Computed values

Formula & System & Theory & Remark & Result \\
\hline
substitutional N at the O site in low-density amorphous InGaZnO$_{4}$ (ρ = 5.53 g/cm³) & averaged over sites, Fermi level at E$_{C}$, chemical potentials from ½N$_{2}$ and ½O$_{2}$ & HISS & a learned potential made the glass; not checked against measurements, and a related check on crystals missed; a single hole may be bound too weakly & ΔE$_{f}$ (charge 0) 4.78 eV \\
SiBr adsorbed on Si-terminated HfSi(210) (axes b < c < a) & - & rev-vdW-DF2 & this method missed its lab check; some starts fell apart, so it may be short-lived & formation energy relative to SiH$_{4}$(g), HBr(g) and H$_{2}$(g) -1.50 eV \\
Mo(HI)(NH)I$_{2}$ on β-Mo$_{2}$N(001) with both Mo and N atoms in the terminating layer & - & r²SCAN+rVV10//rev-vdW-DF2 & the same calculation in rev-vdW-DF2 missed its lab check; a bond is so stretched that an adsorbate may be little more than its pieces; the program warned about an electronic state; some starts fell apart, so it may be short-lived & formation energy relative to Mo(s), HI(g), NH$_{3}$(g) and H$_{2}$(g) -5.05 eV \\
interstitial C near SiO$_{2}$ on the (0001) and (000-1) faces of 4H-SiC & 0.6 Å into the amorphous SiO2 from interface 2, the C face, (000-1), of 4H-SiC against SiO2, bonded to 1 C + 2 O at charge +2, bonded to 1 C + 1 H + 1 O + 1 Si at charge -2, Fermi level at the VBM of 4H-SiC, against graphite & hybrid DFT (HSE06) & one site in one model; includes a wider rearrangement of the stack; not checked against measurements & ΔE$_{f}$, charge state +1 1.91 eV; ΔE$_{f}$, charge state 0 1.89 eV; ΔE$_{f}$, charge state -1 5.49 eV \\
NH$_{2}$NH adsorbed on the Mo(110) surface precovered with 1.7 × 10^14 (CH$_{3}$)$_{3}$CN/cm² & periodic surface cell of 1.75 square nanometres & RPBE//rev-vdW-DF2 & the same calculation in rev-vdW-DF2 missed its lab check on clean surfaces & ΔE$_{form}$ (ref. NH$_{3}$(g) and H$_{2}$(g)) 0.65 eV \\
H interstitial in amorphous In-Zn-O (In:Zn = 1:2) & averaged over sites, E$_{F}$ = CBM, ½H$_{2}$ reference & hybrid DFT (HSE06) & a learned potential made the glass; not checked against measurements; some of its traps are shallow in r2SCAN, and may ionise in a larger cell & ΔE$_{f}$ (charge -1) 0.89 eV; ΔE$_{f}$ for q = -1, considering only hydridic H for q = -1 1.26 eV \\
C adatom on Ru(0001) precovered with 3.9 N atoms per nm² & periodic surface cell of 1.02 square nanometres & rev-vdW-DF2 & this method missed its lab check on clean surfaces; the layer rearranges into a higher form than its reference, and a lower one may exist; the search may have missed a lower arrangement of the layer & ΔE$_{form}$ (ref. CH$_{4}$(g) and H$_{2}$(g)) 1.98 eV; coverage-induced change in adsorption energy from the clean surface (positive if weaker) 0.88 eV \\
cyclo[C(CH)CHCHCHCH] adsorbed on Si-terminated PtSi(011) (axes b < a < c) & - & RPBE//rev-vdW-DF2 & the same calculation in rev-vdW-DF2 missed its lab check & ΔE$_{form}$ (ref. CH$_{4}$(g) and H$_{2}$(g)) 7.80 eV \\
Ti(CH3NCH2)(N(CH3)2)Cl2 adsorbed on N/Ti-terminated TiN(100) & - & optB88-vdW//rev-vdW-DF2 & the same calculation in rev-vdW-DF2 missed its lab check & ΔE$_{form}$, energy zero set by solid Ti and CH$_{4}$, NH$_{3}$, HCl and H$_{2}$ gases -3.01 eV \\
chlorine substituting for oxygen in amorphous indium zinc oxide with In:Zn = 2:1 & averaged over sites, Fermi level at E$_{C}$, chemical potentials from ½Cl$_{2}$ and ½O$_{2}$ & HSE06 (relaxed in HSE06) & a learned potential made the glass; not checked against measurements; some sites trap no further electrons & ΔE$_{f}$ (charge +1) 1.02 eV \\
COOH adsorbed on the Rh(111) surface precovered with 6.0 × 10^14 CO/cm² & periodic surface cell of 1.01 square nanometres & r²SCAN+rVV10//rev-vdW-DF2 & the same calculation in rev-vdW-DF2 missed its lab check on clean surfaces; the slab's lower magnetic state isn't used & formation energy relative to H$_{2}$O(g), CH$_{4}$(g) and H$_{2}$(g) 1.12 eV; coverage-induced change in adsorption energy from the clean surface (positive if weaker) -0.08 eV \\
SiH$_{2}$SiH$_{2}$ adsorbed on the Si-terminated Mo$_{3}$Si(110) surface & - & rev-vdW-DF2 & this method missed its lab check & ΔE$_{form}$ (ref. SiH$_{4}$(g) and H$_{2}$(g)) -1.85 eV \\
adsorbed SiHOCH(CH$_{2}$N(CH$_{3}$)$_{2}$)(CH$_{3}$) on the Ni/Si-terminated (111) surface of NiSi & - & rev-vdW-DF2 & this method missed its lab check; the surface itself rearranges & formation energy w.r.t. CH$_{4}$(g), NH$_{3}$(g), H$_{2}$O(g), SiH$_{4}$(g) and H$_{2}$(g) 2.35 eV \\
O-vacancy defect near the interface between SiO$_{2}$ and Si(001) & depth 1.5 Å from interface 2 into amorphous SiO$_{2}$, site bonded to 2 Si, E$_{F}$ at VBM(Si), relative to gas-phase O$_{2}$ molecules & hybrid DFT (HSE06) & one site in one model; not checked against measurements & ΔE$_{f}$, charge state 0 5.22 eV \\
TaNF* on the N-terminated ε-TaN(10$\bar{1}$1) surface & - & optB88-vdW//rev-vdW-DF2 & the same calculation in rev-vdW-DF2 missed its lab check & formation energy relative to Ta(s), HF(g), NH$_{3}$(g) and H$_{2}$(g) -3.30 eV \\
Ir(cyclo[CH$_{2}$CHCHCHCHCH])/Ir(111) & - & rev-vdW-DF2 & this method missed its lab check & formation energy referenced to solid Ir and gas-phase CH$_{4}$ and H$_{2}$ 5.77 eV \\